Simulation summary

HSE06 predicts that the (010) surface of CoNi2Te2 (Ibam) (10.4 Å film) (remark: doubtful: it includes the strain energy of another functional's geometry) has a surface energy γ of 0.35 J/m².
PBEsol predicts that sulfur substituting for tellurium (next to 1 Ge and 2 Sb) in a sheet of GeSbTe3 (8.33% S-doped) has an electronic DOS in a window of about ±0.4 eV centered on the Fermi energy of 0.489 states/eV per atom.
PBEsol predicts that a neutral Ca vacancy in Ca2RhIn8 (P4/mmm) (33-atom cell, from the pure elements) has a ΔEf of 1.98 eV.
BLYP+D3 predicts that a (100)-oriented surface of Al2BaTe4 (P4/nbm) (16.9 Å thick) has an E_vac − E_CBM of 3.06 eV.
HSEsol predicts that a (11-20)-oriented surface of CoRu2 (P-6m2) (4.0 Å thick) (remark: doubtful: it includes the strain energy of another functional's geometry) has a surface energy γ of 2.88 J/m².
r2SCAN gives a substitutional bismuth dopant in face-centered tetragonal indium (on 1 of 32 sublattice sites) (remark: doubtful: the k-mesh, or the interpolation on it, may be too coarse) a unit cell dimension a of 3.236 Å and a cell parameter along the c axis of 5.058 Å.
r2SCAN gives the (100) surface of FeRh2Ge (I4/mmm) (5.9 Å film) a calculated band gap Eg of 0.00 eV.
HSE12s gives lead substituting for tin (next to 3 Ge and 1 Sn) in Sn5SiGe6 (P1) (on 1 of 10 sublattice sites) an electronic DOS in a window of about ±0.4 eV centered on the Fermi energy of 0.057 states/eV per atom.
HSE06 predicts that a (001)-oriented surface of Ni2La3Si3 (Cmcm) (7.6 Å thick) has an electronic DOS in a window of about ±0.2 eV centered on the Fermi energy of 1.002 states/eV per atom.
r2SCAN predicts that Pt7AlGe2 (I4/mmm) has an electronic DOS in a window of about ±0.2 eV centered on the Fermi energy of 0.421 states/eV per atom.
rVV10 gives a freestanding sheet of TaZr2Se6 (R-3) (1L) a ΔEf of -0.99 eV atom⁻¹.
DD-RSH-CAM gives neutral interstitial beryllium in Be2SeTe (P-4m2) (32-atom supercell) a calculated largest Eg near the Fermi energy of 1.488 eV and a calculated electronic gap between occupied and empty levels of 0.000 eV.
MACE-MPA-0 (machine-learned potential) gives Zn4Pd4EuSrBa2 (C2/m) a G_Hill of 17.88 GPa, an E_VRH of 47.16 GPa, a highest Γ-point phonon frequency of the simulation cell of 156.7 1/cm, a Poisson's ratio νH in the Hill approximation of 0.319, a speed of sound (longitudinal, polycrystalline) of 3.215 km s⁻¹ and a transverse wave speed cT in a polycrystalline solid of 1.658 km s⁻¹.
PBEsol predicts that a (10-10)-oriented surface of Bi2PdCa6 (P-62m) (14.5 Å thick) has an electronic DOS in a window of about ±0.2 eV centered on the Fermi energy of 0.603 states/eV per atom.
r2SCAN predicts that a (11-20)-oriented surface of Ca5Sr3 (R-3m) (8.0 Å thick) has an avg. NN distance rNN of 3.902 Å, a film thickness t from the outermost nuclear positions of 6.563 Å and a minimum distance between any two atoms of 3.762 Å.
B1WC gives neutral antisite gallium on the indium sublattice in GaInMgTe4 (I-4) (35-atom supercell) a calculated largest Eg near the Fermi energy of 2.197 eV and a calculated electronic gap between occupied and empty levels of 2.197 eV.